Computed values

rev-vdW-DF2 predicts that an ordered monolayer of the carboxylic acid C7H5F9O2 (R-COOH → RCOO* + ½ H2, R = 1H,1H,2H,2H-perfluorohexyl) on bare Mo(110) (2.38 molecules per nm², 1 per cell) (remark: this kind of calculation missed its lab check; such changes were mostly too negative; a carboxylate has bent over, and binds through its carbon too) has a change in work function after coating (Δφ) of 0.43 eV.

LC-ωPBE-D3(BJ)/SMD//B3LYP-D4 gives rupture of the Si-N bond of SiF3-N(SiH3)2 (cluster model of silicon nitride) by CH3COOH in aqueous solution (extra explicit waters: 3, etchant: 1 M, mechanism: associative) (remark: this method missed its lab check; another of the molecules may react from a side branch more easily; ωB97M-V's Si-N barriers are far below those from measured etch rates) an activation free energy at 25 °C (largest rise from the reactants or any earlier minimum) of 40.4 kJ/mol and a common logarithm of the transition-state theory (TST) rate per bond per second in 1 molar etchant at 25 °C of 5.7.

HSE06-D3(BJ)//r2SCAN+rVV10 predicts that the etch reaction LaCl3(s) + 3 H2O(g) → La(OH)3(g) + 3 HCl(g) of LaCl3 (bulk) (space group P63/m) (remark: only r2SCAN+rVV10 has a lab check's verdict) has a total reaction energy per atom removed of 5.80 eV.

r²SCAN predicts that P on Si's site next to P on Si's site in HfSiO4 (space group I41/amd) (in its lowest form at each charge) (remark: the pair may not be bound; not checked against measurements) has a lowest eigenvalue of the elastic dipole tensor in charge state -2, with the Fermi level at the VBM (positive for lattice expansion) of 4.5 eV, an intermediate principal double-force moment of the defect (elastic dipole, positive = expansive), charge -2, Fermi level at the top of the valence band of 16.3 eV and a maximum principal elastic dipole, charge -2, EF − E_VBM = 0 (positive for expansion) of 17.7 eV.

HSE predicts that a Zn atom (bonded to 4 O at 1.88 to 2.02 Å; 1.5 Å from the defect's centre; 2.3 Å into the amorphous In3GaZn2O8 from the interface) at an In vacancy with added H (charge -2; 2.3 Å into the amorphous In3GaZn2O8 from the interface) in a stack of amorphous Al2O3 on amorphous In3GaZn2O8 (remark: one small model of the interface; includes a wider rearrangement of the stack; atoms move off their sites) has a ground-state intrinsic atomic orbital (IAO) charge on the zinc atom of 1.51 e.

HSE06 on r2SCAN geometries predicts that a Ga atom (bonded to 5 O; 3.34 Å from the defect) at an O vacancy holding one H (charge -1; as H on metal; the missing O was bonded to 1 In and 3 Ga; nearest metals Ga at 1.7 Å, Ga at 1.9 Å, Ga at 2.2 Å, In at 2.5 Å and Ga at 3.4 Å) in amorphous In-Ga-O with In:Ga = 1:2 (remark: such values missed their lab check; a learned potential made the glass; it may ionize in a larger cell; metals trap two of the electrons, and in HSE06 such forms are almost never as stable as charge +1) has a ⁷¹Ga QCC (C_Q) of 15.0 MHz.

rev-vdW-DF2 predicts that HCl adsorbed on Ru/Si-terminated CsCl-type RuSi(110) precovered with 3.1 Cl per nm² (0.97 nm² cell) (remark: an adsorbed state may be short-lived) has a net charge of the adsorbed species by Bader analysis of 0.05 e, a change in work function due to adsorption of -0.25 eV and a highest adsorbate normal-mode frequency (harmonic approximation) of 2594 cm-1.

r2SCAN ΔSCF predicts that an O atom (neighbours In at 2.09 Å (which has 4 O), In at 2.11 Å (6 O), In at 2.14 Å (5 O); 2.74 Å from the defect) at interstitial H (charge -1; as H on metal; nearest metals In at 1.7 Å, In at 2.0 Å, In at 3.1 Å, In at 3.5 Å and Ga at 3.7 Å) in a-InGaZnO (In:Ga:Zn = 10:1:1) (remark: not checked against measurements; a learned potential made the glass; usually not the lowest form at this charge; without the cell's charged background, about 0.2 eV higher per unit of positive charge) has an EB(O 1s) − ⟨EB(O 1s, defect-free film)⟩ of -0.36 eV.

ωB97M-V//ωB97X-D3(BJ) predicts that the reactant complex of the gas-phase insertion Pt(MeCp)(CH3)3 + SiHCl → Pt(SiHClCH3)(MeCp)(CH3)2 (spin singlet) (remark: not checked against measurements) has a 298 K enthalpy referenced to the isolated reactants of -25.4 kJ/mol.

HSE06+rVV10 on r2SCAN+rVV10 geometries predicts that lone Re adatom on a suspended h-BN sheet, one layer thick, with a tetravacancy of one N and its three neighbours, its 6 edge atoms each saturated with one H (adsorption geometry, 74-atom sheet under periodic boundary conditions) has a HOMO energy relative to the vacuum level on the atom's side of -5.00 eV and a LUMO energy relative to the vacuum level on the atom's side of -2.46 eV.

r2SCAN+rVV10 predicts that HfO2:Sc (Pca2₁, 6.25% cation-site substitution, 1.56% of O sites vacant for charge balance) (film orientation (111), biaxial strain +2%, one Hf30Sc2O63 SQS, switching path: uniform, via Pbcm, oxygen through the cation planes) (remark: not checked against measurements) has a ferroelectric switching barrier of 176.7 meV per formula unit, an E_reversed − E_initial (dopants fixed in place) of -3.6 meV per formula unit, a spontaneous polarisation along c, taken as half the switched charge of 70.6 μC/cm2 and a spontaneous polarization Ps perpendicular to the film plane of 40.1 μC/cm2.

r2SCAN on HSE06 geometries predicts that Au on Ti's site in tetragonal SrTiO3 (space group I4/mcm) (charge 0, spin 1/2, about C1 symmetry, nucleus: O with 1 Ti at 1.83 Å, 1 Au at 2.15 Å and 3 Sr at 2.56 to 2.80 Å, 2.15 Å from the atom with the most spin) (remark: this charge is never the stable one; some of the distortion may be the host's own) has a quadrupolar coupling constant χ of oxygen-17 of -4.09 MHz and a net unpaired spin inside the atomic Voronoi polyhedron of 0.170 electrons.